Crystal & Symmetry & Theory & Result \\
\hline
orthorhombic DyMn$_2$O$_5$ & Pbam, No. 55 & r2SCAN+U & n-type DOS effective mass 4.7 m₀; conduction band effective density of states N$_c$ at 300 K 2.6e+20 per cm³; spacing of the two lowest conduction bands in the spin channel of the CBM 0.00 eV; m$_h$ 6.4 m₀; hole DOS mass m$_{dh}$ 6.8 m₀; N$_V$ (300 K) 4.4e+20 per cm³ \\
rhombohedral NiTiO$_3$ & R3c, No. 161 & r2SCAN+U & n-type DOS effective mass 10 m₀; conduction band effective density of states N$_c$ at 300 K 8.3e+20 per cm³; spacing of the two lowest conduction bands in the spin channel of the CBM 0.08 eV; m$_h$ 4.4 m₀; hole DOS mass m$_{dh}$ 17 m₀; N$_V$ (300 K) 1.7e+21 per cm³ \\
NaRaPS4 & P21/m & r2SCAN+rVV10 & n-type DOS effective mass 1.2 m₀; conduction band effective density of states N$_c$ at 300 K 3.2e+19 per cm³; CB1–CB2 separation 0.66 eV; m$_h$ 1.2 m₀; hole DOS mass m$_{dh}$ 2.6 m₀; N$_V$ (300 K) 1.1e+20 per cm³ \\
hexagonal YTa$_3$Se$_6$ & P6$_3$22, No. 182 & r2SCAN meta-GGA & n-type DOS effective mass 1.4 m₀; conduction band effective density of states N$_c$ at 300 K 4.1e+19 per cm³; CB1–CB2 separation 0.11 eV; m$_h$ 0.54 m₀; hole DOS mass m$_{dh}$ 0.56 m₀; N$_V$ (300 K) 1e+19 per cm³ \\
hexagonal Ca$_3$Si$_4$ & P6$_3$/m, No. 176 & r2SCAN meta-GGA & n-type DOS effective mass 5.0 m₀; conduction band effective density of states N$_c$ at 300 K 2.8e+20 per cm³; CB1–CB2 separation 0.00 eV; m$_h$ 1.1 m₀; hole DOS mass m$_{dh}$ 2.8 m₀; N$_V$ (300 K) 1.2e+20 per cm³ \\
monoclinic K$_3$MnCl$_6$ & P2$_1$/c, No. 14 & r2SCAN+U+rVV10 & n-type DOS effective mass 5.7 m₀; conduction band effective density of states N$_c$ at 300 K 3.4e+20 per cm³; spacing of the two lowest conduction bands in the spin channel of the CBM 0.00 eV; E$_{CBM}$(opposite spin) − E$_{CBM}$ 2.67 eV; m$_h$ 8.2 m₀; hole DOS mass m$_{dh}$ 10 m₀ \\
monoclinic Rb$_2$NaUSe$_4$ & P2/m, No. 10 & r2SCAN+rVV10 & n-type DOS effective mass 11 m₀; conduction band effective density of states N$_c$ at 300 K 9.7e+20 per cm³; spacing of the two lowest conduction bands in the spin channel of the CBM 0.00 eV; m$_h$ 2.1 m₀; hole DOS mass m$_{dh}$ 3.0 m₀; N$_V$ (300 K) 1.3e+20 per cm³ \\
RbTl2YCl6 & R3 & r2SCAN+rVV10 & n-type DOS effective mass 2.9 m₀; conduction band effective density of states N$_c$ at 300 K 1.2e+20 per cm³; CB1–CB2 separation 0.23 eV; m$_h$ 4.5 m₀; hole DOS mass m$_{dh}$ 4.6 m₀; N$_V$ (300 K) 2.5e+20 per cm³ \\